crystal & symmetry & system & functional & remark & result & measured \\
\hline
CoNi3B4 & Pm & - & PBEsol & - & volume 7.8 Å³/atom & - \\
V2AuS4 & Imm2 & neutral Au vacancy, relative to the pure elements, supercell of 35 atoms & r2SCAN & - & formation energy 0.32 eV & - \\
CoAsO4 & C2/m & atomically thin sheet, layer number N = 1 & r2SCAN & - & electron affinity 5.81 eV & - \\
rock-salt PbSe & Fm-3m & - & PBE0-1/3 & - & computed widest gap near the Fermi level 1.714 eV; computed gap between filled and empty levels 1.714 eV & band gap 0.27 eV (approximate) \\
HfNiGa & P-62m & (10-10) face, slab thickness = 5.9 Å & PBEsol & - & density of states within about 0.2 eV of the Fermi level 1.040 states/eV per atom & - \\
VNbO4 & C2/c & neutral V vacancy, 24-atom cell & TASK & - & net spin moment of the cell 3 μB; largest spin moment on one atom 1.087 μB & - \\
Ge5SSe3Te & R3m & - & PBEsol & - & volume 22.2 Å³/atom & - \\
ZrCoSi & Pnma & (010) face, slab thickness = 5.7 Å & r2SCAN & - & mean distance to the nearest neighbour 2.414 Å; distance between the film's outermost nuclei 3.997 Å; shortest distance between two atoms 2.300 Å & - \\
YTa7Se4 & Imm2 & dopants on mutually distant sites & r2SCAN & doubtful: it includes the strain energy of another functional's geometry & interaction energy of the pair (negative for attraction) -2.973 eV & - \\
FeSi-type PtAl & - & (001) face, slab thickness = 4.9 Å & vdW-DF2 & doubtful & density of states within about 0.2 eV of the Fermi level 0.392 states/eV per atom & - \\
Na2Li2NpO5 & Cm & substitutional Ag impurity at the Na site (site 1 of 2), 1 in every 8 substituted & PBEsol & - & computed widest gap near the Fermi level 0.797 eV; computed gap between filled and empty levels 0.651 eV & - \\
BaAgVTe3 & P2_1/m & (100) face, slab thickness = 7.8 Å & HISS & doubtful: it includes the strain energy of another functional's geometry & surface energy 0.45 J/m2 & - \\